Calculated properties

[binary-encounter-Bethe (BEB) theory on G0W0 levels//ωB97X-D3(BJ)] gaseous IrI(CO)2, name: dicarbonyliodoiridium (remark: not checked against measurements): electron-impact ionization rate coefficient (Maxwellian electrons, kT = 2 eV) = 7.1e-16 m³/s, electron-impact ionization rate coefficient (Maxwellian electrons, kT = 3 eV) = 5e-15 m³/s, electron-impact ionization rate coefficient (Maxwellian electrons, kT = 5 eV) = 2.9e-14 m³/s, electron-impact ionization rate coefficient (Maxwellian electrons, kT = 10 eV) = 1.3e-13 m³/s
[binary-encounter-Bethe (BEB) theory on G0W0 levels//ωB97X-D3(BJ)] gaseous SnF(dmamp), name: (1-dimethylamino-2-methyl-2-propoxo)fluorotin (remark: not checked against measurements): electron-impact ionization rate coefficient (Maxwellian electrons, kT = 2 eV) = 6.2e-16 m³/s, electron-impact ionization rate coefficient (Maxwellian electrons, kT = 3 eV) = 4.9e-15 m³/s, electron-impact ionization rate coefficient (Maxwellian electrons, kT = 5 eV) = 3.2e-14 m³/s, electron-impact ionization rate coefficient (Maxwellian electrons, kT = 10 eV) = 1.7e-13 m³/s
[binary-encounter-Bethe (BEB) theory on G0W0 levels//ωB97X-D3(BJ)] gaseous GaMe(CF3), name: methyl(trifluoromethyl)gallium (remark: not checked against measurements): electron-impact ionization rate coefficient (Maxwellian electrons, kT = 2 eV) = 2.6e-16 m³/s, electron-impact ionization rate coefficient (Maxwellian electrons, kT = 3 eV) = 1.8e-15 m³/s, electron-impact ionization rate coefficient (Maxwellian electrons, kT = 5 eV) = 1.2e-14 m³/s, electron-impact ionization rate coefficient (Maxwellian electrons, kT = 10 eV) = 6.5e-14 m³/s
[binary-encounter-Bethe (BEB) theory on G0W0 levels//ωB97X-D3(BJ)] gaseous Ti(NEt2)4, name: tetrakis(diethylamido)titanium (remark: not checked against measurements): electron-impact ionization rate coefficient (Maxwellian electrons, kT = 2 eV) = 2.5e-15 m³/s, electron-impact ionization rate coefficient (Maxwellian electrons, kT = 3 eV) = 1.6e-14 m³/s, electron-impact ionization rate coefficient (Maxwellian electrons, kT = 5 eV) = 9.4e-14 m³/s, electron-impact ionization rate coefficient (Maxwellian electrons, kT = 10 eV) = 4.6e-13 m³/s
[binary-encounter-Bethe (BEB) theory on G0W0 levels//ωB97X-D3(BJ)] gaseous Rh(thd)(CO), name: carbonyl(2,2,6,6-tetramethyl-3,5-heptanedionato)rhodium (remark: not checked against measurements): electron-impact ionization rate coefficient (Maxwellian electrons, kT = 2 eV) = 1.6e-15 m³/s, electron-impact ionization rate coefficient (Maxwellian electrons, kT = 3 eV) = 1e-14 m³/s, electron-impact ionization rate coefficient (Maxwellian electrons, kT = 5 eV) = 6.1e-14 m³/s, electron-impact ionization rate coefficient (Maxwellian electrons, kT = 10 eV) = 3e-13 m³/s
[binary-encounter-Bethe (BEB) theory on G0W0 levels//ωB97X-D3(BJ)] gaseous AlOCl2, name: dichlorooxoaluminium (remark: not checked against measurements): electron-impact ionization rate coefficient (Maxwellian electrons, kT = 2 eV) = 1.1e-16 m³/s, electron-impact ionization rate coefficient (Maxwellian electrons, kT = 3 eV) = 1.3e-15 m³/s, electron-impact ionization rate coefficient (Maxwellian electrons, kT = 5 eV) = 1.1e-14 m³/s, electron-impact ionization rate coefficient (Maxwellian electrons, kT = 10 eV) = 6.5e-14 m³/s
[binary-encounter-Bethe (BEB) theory on G0W0 levels//ωB97X-D3(BJ)] gaseous SbO2F, name: fluorodioxoantimony (remark: not checked against measurements): electron-impact ionization rate coefficient (Maxwellian electrons, kT = 2 eV) = 7.5e-17 m³/s, electron-impact ionization rate coefficient (Maxwellian electrons, kT = 3 eV) = 8.6e-16 m³/s, electron-impact ionization rate coefficient (Maxwellian electrons, kT = 5 eV) = 7.1e-15 m³/s, electron-impact ionization rate coefficient (Maxwellian electrons, kT = 10 eV) = 4.4e-14 m³/s
[binary-encounter-Bethe (BEB) theory on G0W0 levels//ωB97X-D3(BJ)] gaseous ScI, name: scandium monoiodide (remark: not checked against measurements; a ground state's spin is unsure): electron-impact ionization rate coefficient (Maxwellian electrons, kT = 2 eV) = 1.8e-15 m³/s, electron-impact ionization rate coefficient (Maxwellian electrons, kT = 3 eV) = 8.9e-15 m³/s, electron-impact ionization rate coefficient (Maxwellian electrons, kT = 5 eV) = 3.7e-14 m³/s, electron-impact ionization rate coefficient (Maxwellian electrons, kT = 10 eV) = 1.3e-13 m³/s